First-principles data

formula	symmetry	system	theory	remark	result
Aurivillius-phase BaBi$_{2}$Nb$_{2}$O$_{9}$	-	-	DD-RSH-CAM	-	calculated smallest direct gap 3.977 eV; median energy of the optical transitions 8.517 eV
Cs2Rb2KCuAs2	R-3m	-	HSE06	-	calculated smallest direct gap 1.363 eV; hole mass (harmonic mean over directions) 1.544 m_e
RbBrCl$_{2}$	R$\bar{3}$m	-1% (0001) biaxial strain	HSE06	-	calculated smallest direct gap 4.066 eV; hole mass (harmonic mean over directions) 2.238 m_e; energy relative to the unstrained cell 0.651 meV/atom; mean in-plane stress, positive in tension -0.244 GPa
Sr$_{4}$PBiO	I4mm	-	r²SCAN	-	calculated smallest direct gap 1.470 eV
FeGa$_{3}$	P4$_{2}$/mnm	-	AM05	-	calculated smallest direct gap 0.631 eV
LiCdI$_{3}$	C2/m	-0.8% [100] uniaxial strain	HSE06+D3	-	calculated smallest direct gap 3.619 eV
ordered In$_{0.5}$Al$_{0.5}$S	Ima2	-	HSE06	-	calculated smallest direct gap 1.984 eV
Be$_{2}$AsN$_{3}$	Cmc2$_{1}$	fixed Be$_{2}$PN$_{3}$ cell	HSE06	-	calculated smallest direct gap 5.526 eV
Bi$_{5}$SbS$_{4}$Te$_{5}$	P3m1	-	r2SCAN0	-	calculated smallest direct gap 1.367 eV
ordered Al$_{0.5}$Ga$_{0.5}$N	P$\bar{3}$m1	-	M05	-	calculated smallest direct gap 4.385 eV; median energy of the optical transitions 10.65 eV
Li$_{6}$TaBiO$_{8}$	Fmm2	-	HSE06	-	calculated smallest direct gap 3.902 eV
C$_{9}$H$_{7}$N$_{5}$	P$\bar{1}$	pressurized to 3 GPa	r2SCAN+D3(BJ)	doubtful: the cell isn't fully relaxed	calculated smallest direct gap 3.682 eV
BeHgSnSe$_{4}$	I$\bar{4}$	-	revM11	-	calculated smallest direct gap 5.685 eV
CaPbGe$_{2}$O$_{6}$	Fm$\bar{3}$m	-	HSE06	-	calculated smallest direct gap 2.240 eV
Sr$_{2}$TeSe$_{2}$	I4/mmm	pressurized to 3 GPa	HSE06	-	calculated smallest direct gap 2.401 eV; hole mass (harmonic mean over directions) 0.503 m_e
Y$_{2}$SeO$_{5}$	Aem2	-	HSE06+D3(BJ)	-	calculated smallest direct gap 4.633 eV